Crystal, Case, Method, Remark, Result
[Cu(C5H7NO4)(H2O)3] (solvent: water), "square pyramidal, doublet, ligand bound by 1 amine N and 1 carboxyl O; ligand, in any protonation state: L-glutamate", ωB97M-V/SMD//B3LYP-D4 with no outer waters, -, Cu–O(carboxy) WBI 0.25; WBI of the Cu–N bond to the ligand's amino group 0.26; lowest Cu–OH2 Wiberg bond index 0.08; WBI_max(Cu–OH₂) 0.17
hydrolytic cleavage of the indium–phosphorus bond of the InP model compound In(OH)2(H2O)-PH2 by H2O in an aqueous medium, "3 further explicit waters, in pure water, hydrolysis", PBE0-D3(BJ)/SMD//B3LYP-D4, "this method missed its lab check; the change with temperature is unreliable; rough, as its top isn't a saddle; the metal has fewer neighbors than in many solids, so may react far more easily than its film; the metal may hold too few waters; ωB97M-V's barriers on metals are below measured ones", lg(k/s⁻¹) per bond from Eyring theory in pure H2O at 80 °C -3.2; lg(k/s⁻¹) per bond from Eyring theory in pure H2O at 160 °C -1.6
CH3CC(ads) → CH2CC(ads) + H(ads) on Si-terminated tetragonal MoSi2(112), -, rev-vdW-DF2, the surface itself rearranges, "stretched C-H bond length in the TS geometry (bond breaking) 1.85 Å; absolute value of the transition-state imaginary frequency, frozen slab 572 1/cm; Q_ads^TS (Bader, net) -2.57 e; ZPE(TS) − ZPE(reactant state) -0.16 eV"
gaseous AlMe2(OPh), name: dimethyl(phenoxo)aluminium, binary-encounter-Bethe (BEB) theory on Hartree-Fock orbitals with an ωB97M-V threshold, not checked against measurements, ionization rate constant Kiz for Maxwellian electrons at Te = 2 eV 7.6e-16 m³/s; ionization rate constant Kiz for Maxwellian electrons at Te = 3 eV 5.2e-15 m³/s; ionization rate constant Kiz for Maxwellian electrons at Te = 5 eV 3.1e-14 m³/s; ionization rate constant Kiz for Maxwellian electrons at Te = 10 eV 1.5e-13 m³/s
outward diffusion of H at the Mo(110) surface, "the most weakly bound atom of an adsorbed layer of 14.3 H atoms/nm² (8 per cell), with the others left on the surface, from its most stable site up to 2.15 Å deep to that on the surface", BEEF-vdW on rescaled rev-vdW-DF2 geometries, not checked against measurements; the saddle leads to a state with another adatom moved, overall barrier height excluding zero-point energy 0.10 eV
regular Si-Si bond near the interface of SiO2 on relaxed Si0.25Ge0.75(001), "0.7 Å into the Si0.25Ge0.75 from interface 2, total charge 0, reaction: Si-Si + H2 → Si-H + H-Si", r2SCAN+rVV10, one path at one site in one model; a route with other bond changes is lower; not checked against measurements, "TS energy referenced to the separated reactants, neutral site and gas-phase H2 2.87 eV"
adsorbate-free Cu (111) facet, "intact adsorbed MeSH, coverage 1.14 per nm²", r2SCAN on r2SCAN+rVV10 geometries, -, work function after adsorption 3.91 eV
gas-phase fragmentation of the FeBr2⁻ anion to Br⁻ and neutral FeBr, -, ωB97M-V//ωB97X-D3(BJ), not checked against measurements; a ground state's spin is unsure, dissociation energy at 0 K 3.17 eV
loss of neutral PF3 from gas-phase Ag(PF3)⁻ to give Ag⁻, -, ωB97M-V//ωB97X-D3(BJ), not checked against measurements, dissociation energy at 0 K 0.33 eV
amorphous InGaZnO4 (cooled at 3 K/ps), "O atom (bonded to 2 In and 1 Ga; 3.68 Å from the defect) at an O vacancy holding one H (charge -1; as H on metal; the missing O was bonded to 1 Ga and 3 Zn; nearest metals Zn at 2.0 Å, Ga at 2.0 Å, In at 2.1 Å, Zn at 2.8 Å and Ga at 2.9 Å)", DFT-r2SCAN, "such values missed their lab check; a learned potential made the glass; metals trap two of the electrons, and in HSE06 such forms are almost never as stable as charge +1", ¹⁷O quadrupolar coupling constant C_Q 2.40 MHz; EFG asymmetry parameter η 0.18
gaseous GeBr2⁻, "doublet, anion of: dibromogermylene", ωB97X-D3(BJ), -, Ge Hirshfeld charge -0.21 e; Hirshfeld (stockholder) charge of each Br atom -0.40 e; integrated spin density on the Ge atom (Hirshfeld partitioning) 0.85; Hirshfeld spin population per Br atom 0.08
"Sn on free-standing 1L h-BN with an H-passivated single-ring hexavacancy, one H on each of its 6 edge atoms", -, r2SCAN+rVV10, this method missed its lab check, "binding strength at the deepest site, measured from the isolated atom (positive if bound) 0.69 eV; energy at the top of the pass-through barrier, relative to the atom far from the sheet 0.42 eV; most favorable site energy measured from bulk tin 2.70 eV; relative energy of the pass-through transition state (zero: Sn atom in its bulk) 3.81 eV; energy relative to an adatom on the pristine sheet at its deepest site -0.13 eV; energy at the top of the pass-through path measured from the adatom state on the pristine monolayer 0.97 eV"
gas-phase dissociative ionization e⁻ + GeH(OMe)2 → Ge(OMe)2⁺ (rearranged) + H + 2 e⁻, -, ωB97M-V//ωB97X-D3(BJ), not checked against measurements, thermodynamic threshold (T = 0 K) 9.89 eV
unsupported 5-cation-layer ZrO2 (-111) slab cleaved from the monoclinic P21/c phase, with 5 H2O taken up on each face per 44 Å² cell, r2SCAN+rVV10, not checked against measurements, mean d(M–OH) for surface OH bonded to 2 cations 2.23 Å; mean QTAIM charge of surface OH with 2 nearest-neighbour cations -0.70 e; average Bader charge of surface H2O not bonded to any cation 0.00 e; mean d(M–H2O) for surface H2O bonded to 1 cation 2.33 Å; average Bader charge of surface H2O bonded to 1 cation -0.01 e
gaseous GaH2Br⁻, "doublet, anion of: bromodihydridogallium", ωB97X-D3(BJ), -, centre-to-ligand Ga–H distance 1.611 Å; Ga–Br interatomic distance 2.469 Å; Br–Ga–H angle 105 deg; H–Ga–H angle 115 deg
one Cu atom on free-standing monolayer h-BN with a four-atom hole (one B and its three neighbours), where it lands, r2SCAN+rVV10, -, "electrons lost by Cu according to Bader charge analysis 0.20 e; Hirshfeld atomic spin moment, Cu 0.14 μ_B; net spin moment 1 μ_B; nearest-neighbor Cu–B distance 2.04 Å"